First-principles data

Ti₂GeO₆ (C222) by CHGNet 0.3.0 (machine-learned potential) -> mean atomic volume 19 A^3/atom
MnCo₇ (Cmm2), +2% strain applied along the [100] axis by DFT (PBE) -> magnetization M 1.7 Bohr magnetons per atom
CdZnO₂ (P3m1), +2% biaxial strain parallel to (0001), zero out-of-plane strain by MACE-MPA-0+D3(BJ) (machine-learned potential) -> strain energy 7.873 meV/atom, average in-plane normal stress (+ tensile, − compressive) 4.250 GPa
Na₂Cu₂SeTe (P4mm) by r2SCAN meta-GGA -> calculated Eg 0.8 eV
B2 NiAl (Pm3̄m), at 3 GPa by DFT-LDA -> calculated Eg 0.0 eV; vs observed: NiAl (CsCl structure, Pm-3m) at ambient pressure: band gap 0 eV (metallic, no gap)
NbZrO4 (P-4m2), -2.4% biaxial strain in the (001) plane by SevenNet-0 (machine-learned potential) -> strain energy 16.57 meV/atom, average in-plane normal stress (+ tensile, − compressive) -9.861 GPa
InB3P2Sb2 (Pm) by DFT (PBE) -> formation enthalpy 0.2 eV atom⁻¹
orthorhombic perovskite BaTiO₃ by DFT (PBE) -> effective mass of electrons 0.84 m₀; vs observed: BaTiO3 (phase not stated): electron mass 10 m_e (smallest effective mass, slightly oxygen-deficient)